{"compound": "Ir", "space_group": "Fm-3m", "system": "free-standing 1.11 nm thick (111) film, 5 atomic layers, with 7.8 F atoms/nm² adsorbed in an ordered layer on the top face, 300 K, current along [1-21]", "method": "PBEsol on rescaled r2SCAN geometries", "remark": "not checked against measurements", "width-normalized ballistic conductance at ΔEF = -0.2 eV [G₀/nm]": 21.9, "width-normalized ballistic conductance at ΔEF = -0.1 eV [G₀/nm]": 23.3, "width-normalized ballistic conductance at ΔEF = +0.1 eV [G₀/nm]": 20.1, "width-normalized ballistic conductance at ΔEF = +0.2 eV [G₀/nm]": 20.9}
{"compound": "TaN (tantalum mononitride)", "space_group": "P-6m2", "system": "suspended (10-10)-oriented film, 0.51 nm in thickness,, asymmetric slab of 4 atomic layers, Ta-terminated top surface, T = 300 K, transport along [0001]", "method": "PBEsol on rescaled r2SCAN geometries", "remark": "not checked against measurements; a lower magnetic state may have been missed", "ballistic conductance per unit width [G₀/nm]": 4.62, "Sharvin conductance per unit area [×10¹⁵ S/m²]": 0.707, "ratio of ballistic conductance per cross-sectional area to that of the bulk": 22.1, "relative conductivity σ/σ_bulk (constant-τ approximation, same τ for both)": 27.5}
{"compound": "Co (cobalt)", "space_group": "Fm-3m", "system": "suspended (111)-oriented film, 1.8 nm in thickness,, 9 monolayers, 300 K, transport along [10-1]", "method": "PBEsol", "remark": "not checked against measurements; a lower magnetic state may have been missed", "ballistic conductance per unit width [G₀/nm]": 30.5, "Sharvin conductance per unit area [×10¹⁵ S/m²]": 1.31, "ratio of ballistic conductance per cross-sectional area to that of the bulk": 0.790, "relative conductivity σ/σ_bulk (constant-τ approximation, same τ for both)": 0.786, "majority-spin fraction of the ballistic conductance [%]": 40}
{"compound": "CoSi2", "space_group": "Fm-3m", "system": "free-standing 0.71 nm thick (100) film, 5 atomic layers, both faces Si-terminated, with 7.1 N atoms/nm² adsorbed in an ordered layer on the top face, 300 K, current along [001]", "method": "r2SCAN", "remark": "not checked against measurements", "width-normalized ballistic conductance at ΔEF = -0.2 eV [G₀/nm]": 4.94, "width-normalized ballistic conductance at ΔEF = -0.1 eV [G₀/nm]": 4.81, "width-normalized ballistic conductance at ΔEF = +0.1 eV [G₀/nm]": 4.78, "width-normalized ballistic conductance at ΔEF = +0.2 eV [G₀/nm]": 4.74}
{"compound": "Cu (copper)", "space_group": "Fm-3m", "system": "suspended (100)-oriented film, 0.18 nm in thickness,, 1 monolayer, 300 K, transport along [011]", "method": "r2SCAN", "remark": "not checked against measurements", "ballistic conductance per unit width [G₀/nm]": 3.22, "Sharvin conductance per unit area [×10¹⁵ S/m²]": 1.39, "ratio of ballistic conductance per cross-sectional area to that of the bulk": 1.19, "relative conductivity σ/σ_bulk (constant-τ approximation, same τ for both)": 1.32}
{"compound": "NbAs (niobium arsenide)", "space_group": "I4_1md", "system": "suspended (001)-oriented film, 1.77 nm in thickness,, 12-atomic-layer asymmetric slab, ordered N adsorption on the Nb-terminated top side at 8.3 × 10¹⁴ atoms/cm², 300 K, conduction along the low-conductance in-plane <100> axis", "method": "PBEsol + non-self-consistent spin-orbit coupling on rescaled r2SCAN geometries", "remark": "not checked against measurements", "width-normalized ballistic conductance at ΔEF = -0.2 eV [G₀/nm]": 9.23, "width-normalized ballistic conductance at ΔEF = -0.1 eV [G₀/nm]": 8.28, "width-normalized ballistic conductance at ΔEF = +0.1 eV [G₀/nm]": 5.12, "width-normalized ballistic conductance at ΔEF = +0.2 eV [G₀/nm]": 3.87}
{"compound": "RuAl (ruthenium aluminide)", "space_group": "Pm-3m", "system": "suspended (110)-oriented film, 2.95 nm in thickness,, 14 layers of atoms, upper face decorated with ordered hydrogen adatoms (7.9 nm⁻²), J ∥ [1-10], T = 300 K", "method": "PBEsol on rescaled r2SCAN geometries", "remark": "not checked against measurements; a slightly lower magnetic state may exist", "width-normalized ballistic conductance at ΔEF = -0.2 eV [G₀/nm]": 36.2, "width-normalized ballistic conductance at ΔEF = -0.1 eV [G₀/nm]": 34.6, "width-normalized ballistic conductance at ΔEF = +0.1 eV [G₀/nm]": 29.7, "width-normalized ballistic conductance at ΔEF = +0.2 eV [G₀/nm]": 27.2}
{"compound": "Nb (niobium metal)", "space_group": "Im-3m", "system": "suspended (110)-oriented film, 1.41 nm in thickness,, 6 monolayers, 300 K, transport along [1-1-1]", "method": "RPBE on rescaled r2SCAN geometries", "remark": "not checked against measurements", "ballistic conductance per unit width [G₀/nm]": 24.4, "Sharvin conductance per unit area [×10¹⁵ S/m²]": 1.33, "ratio of ballistic conductance per cross-sectional area to that of the bulk": 0.726, "relative conductivity σ/σ_bulk (constant-τ approximation, same τ for both)": 0.590}